{"compound": "Ag6AsPS8", "space_group": "Pm", "system": "-2.4% uniaxial strain along [100], other dimensions held", "method": "CHGNet 0.3.0 (machine-learned potential)", "lowest optical phonon at the zone centre (negative if imaginary) [cm⁻¹]": -25.90}
{"compound": "AuGeSb", "space_group": "P3m1", "method": "DFT-PBEsol", "remark": "without LO-TO splitting", "highest zone-center phonon [cm⁻¹]": 139}
{"compound": "Fe2P2O7", "space_group": "C2/m", "method": "PBEsol+SOC", "largest spin moment on one atom [μB]": 3.609, "largest orbital moment on one atom, in size [μB]": 0.038}
{"compound": "BaSrAl3GaO8", "space_group": "P3", "method": "DFT (r2SCAN)", "remark": "doubtful: the cell and its end members may not have kept one structure", "energy of mixing from BaSrAl4O8 and BaSrGa4O8 in the P-31m structure [meV/atom]": 1.107}